Computed values

PBE gives C1 Si1 Sn1 Ta1 [Pmm2, No. 25] (remark: doubtful) a mean Fermi velocity ⟨vF⟩ of 3.165 10⁵ m/s.
PBE predicts that Ni2 O1 Te1 [P3m1, No. 156] (on the lattice of Mn2OTe) (remark: doubtful) has a mean Fermi velocity ⟨vF⟩ of 1.770 10⁵ m/s and a maximum atom-resolved spin moment of 1.090 μ_B.
PBEsol gives Co1 Ni1 Pt2 [I4̄m2, No. 119] (on the lattice of Fe2CoNi) a mean Fermi velocity ⟨vF⟩ of 2.785 10⁵ m/s, a spin polarization around the Fermi energy of -2.57 %, an unscreened plasma energy averaged over polarisation directions of 5.843 eV, a bare in-plane plasma frequency ωp,ab of 6.221 eV, an unscreened plasma frequency along c of 5.004 eV and a direction-averaged ρλ of 5.236 10⁻¹⁶ Ω m².
PBE predicts that ordered Ta₀.₅Nb₀.₅P [Pmm2, No. 25] (remark: doubtful) has a mean Fermi velocity ⟨vF⟩ of 3.340 10⁵ m/s.
optB88-vdW predicts that zirconium nitride (ZrN) [P6₃/mmc, No. 194] (-1.5% biaxial strain in the (0001) plane) (remark: doubtful) has a mean Fermi velocity ⟨vF⟩ of 4.719 10⁵ m/s.
WC predicts that L12 Ni₃Ge [Pm3̄m, No. 221] has a mean Fermi velocity ⟨vF⟩ of 1.600 10⁵ m/s.
PBEsol predicts that delafossite PdCoO₂ has a mean Fermi velocity ⟨vF⟩ of 4.137 10⁵ m/s.
PBE predicts that Co1 Fe2 Ni1 [P4/mmm, No. 123] (remark: doubtful) has a mean Fermi velocity ⟨vF⟩ of 2.321 10⁵ m/s.
PBE predicts that ordered Hf₀.₅Ti₀.₅N [P6̄m2, No. 187] (on the lattice of HfZrN2) (remark: doubtful) has a mean Fermi velocity ⟨vF⟩ of 3.527 10⁵ m/s.
PBEsol gives ordered TiSi₀.₅Ge₀.₅ [P6̄m2, No. 187] (-2% biaxial strain in the (11-20) plane) a mean Fermi velocity ⟨vF⟩ of 3.240 10⁵ m/s, an energy relative to the unstrained structure of 4.974 meV atom⁻¹ and a mean in-plane stress (negative in compression) of -2.095 GPa.
LAK gives Cd3 Tl1 [R3̄m, No. 166] (remark: doubtful) a mean Fermi velocity ⟨vF⟩ of 9.788 10⁵ m/s.
r2SCAN gives CrB-type calcium monosilicide [Cmcm, No. 63] (at 8 GPa) (remark: doubtful) a mean Fermi velocity ⟨vF⟩ of 3.675 10⁵ m/s.
r2SCAN gives Au1 Zr2 [I4/mmm, No. 139] a mean Fermi velocity ⟨vF⟩ of 4.487 10⁵ m/s.
r2SCAN gives hcp Cd [P63/mmc] (+2% biaxial strain in the (0001) plane) (remark: doubtful) a mean Fermi velocity ⟨vF⟩ of 12.53 10⁵ m/s and an energy relative to the unstrained structure of 5.708 meV atom⁻¹.
PBEsol predicts that C1 N1 Zr2 [P4/mmm, No. 123] (on the lattice of Nb2CN) (remark: doubtful) has a mean Fermi velocity ⟨vF⟩ of 8.382 10⁵ m/s.
r2SCAN gives Ag [Fm-3m] a mean Fermi velocity ⟨vF⟩ of 14.67 10⁵ m/s.